{"compound": "K6OI4", "space_group": "R-3c", "method": "r2SCAN meta-GGA", "crystallographic density D_x [g cm⁻³]": 2.96, "E_hull (compound itself excluded from the hull) [meV atom⁻¹]": 7, "cohesive energy of the solid [eV atom⁻¹]": 2.76}